Computed values

We ran DFT-PBEsol on tetragonal FeBiO<sub>3</sub> (remark: not the ground state) and found that its net moment is 0.94 μB per atom. In the lab, FeBiO3 (perovskite) shows a saturation moment per atom of 0.01 μB (in a saturating field, 5 K, weak ferromagnetism of canted antiferromagnet, epitaxial film, SQUID magnetometry).
When CsCo3F10 in Pma2 is calculated with PBE+U, the net moment is 0.00 μB per atom.